Simulation summary

At the r²SCAN+rVV10, from the Fermi surface level, BiHgLi2 (space group I4/mmm, no. 139) shows a mean plasma frequency of 6.01 eV.
According to r²SCAN, from the Fermi surface, CrRu3 (space group P63/mmc, no. 194) has a mean plasma frequency of 5.02 eV.
According to r²SCAN, from the Fermi surface, AuBe2 (space group Fd-3m) has a mean plasma frequency of 6.24 eV.
At the r²SCAN, from the Fermi surface level, NTiZr2 (space group Immm, no. 71) shows a mean plasma frequency of 3.52 eV.
At the r²SCAN, from the Fermi surface level, AlFe5Si4 (space group P4/mmm, no. 123) shows a mean plasma frequency of 4.02 eV.
According to r²SCAN, from the Fermi surface, Ag2AlCa (space group Pnma, no. 62) has a mean plasma frequency of 3.32 eV.
According to r²SCAN, from the Fermi surface, SZr3 (space group P42/n, no. 86) has a mean plasma frequency of 1.58 eV.
At the r²SCAN, from the Fermi surface level, CuIn3Sr2 (space group Cm, no. 8) shows a mean plasma frequency of 3.42 eV.
According to r²SCAN, from the Fermi surface, Bi5O2S5 (space group C2/m, no. 12) has a mean plasma frequency of 1.76 eV.
According to r²SCAN+rVV10, from the Fermi surface, YPdAg (space group Cmcm) has a mean plasma frequency of 4.27 eV.
At the r²SCAN, from the Fermi surface level, Sc2N (space group R-3m) shows a mean plasma frequency of 3.54 eV.
According to r²SCAN, from the Fermi surface, N4Sc3Zr (space group Cmmm, no. 65) has a mean plasma frequency of 5.07 eV.
According to r²SCAN, from the Fermi surface, WC-type molybdenum mononitride (space group P-6m2, no. 187) has a mean plasma frequency of 7.82 eV.
At the r²SCAN, from the Fermi surface level, Al8CoZr2 (space group P4/mmm, no. 123) shows a mean plasma frequency of 4.45 eV.
At the r²SCAN+rVV10, from the Fermi surface level, Pb2BiTe2Se2 (space group C2/m) shows a mean plasma frequency of 2.19 eV.
At the r²SCAN, from the Fermi surface level, Hf2InN (space group P63/mmc, no. 194) shows a mean plasma frequency of 4.07 eV.
According to r²SCAN, from the Fermi surface, SbTe (space group P-3m1, no. 164) has a mean plasma frequency of 0.46 eV.
According to r²SCAN, from the Fermi surface, Ir8Mn (space group I4/mmm, no. 139) has a mean plasma frequency of 5.62 eV.
At the r²SCAN, from the Fermi surface level, Li3Sr3Zn (space group Imm2) shows a mean plasma frequency of 3.41 eV.
According to r²SCAN+rVV10, from the Fermi surface, CsCl-type MgRh (space group Pm-3m, no. 221) has a mean plasma frequency of 7.25 eV.
At the r²SCAN, from the Fermi surface level, InRh3Sc2 (space group P-3m1, no. 164) shows a mean plasma frequency of 2.13 eV.
At the r²SCAN+rVV10, from the Fermi surface level, Ca4S3 (space group I-43d, no. 220) shows a mean plasma frequency of 1.58 eV.
According to r²SCAN+rVV10, from the Fermi surface, Tc3Tl2S2 (space group C2/m) has a mean plasma frequency of 2.37 eV.
At the r²SCAN, from the Fermi surface level, Fe13Ge2 (space group P-1, no. 2) shows a mean plasma frequency of 4.03 eV.